Computed values

Pb₂AlTaO₆ [P4/mmm, #123] by MACE-MPA-0+D3(BJ) (machine-learned potential) -> formation enthalpy -2.4 eV atom⁻¹
CoZnSnO4 [Imma] by PBE+U -> formation enthalpy -1.8 eV atom⁻¹
MnPdF₄ [Cmmm, #65] by DFT (PBEsol) -> formation enthalpy -1.7 eV atom⁻¹
ordered Sn₀.₅Si₀.₅C₄ [P1, #1], ordering with P1 symmetry, 60% of pairs unlike by DFT (PBE) (remark: doubtful: it includes the strain energy of another functional's geometry) -> formation enthalpy 0.8 eV atom⁻¹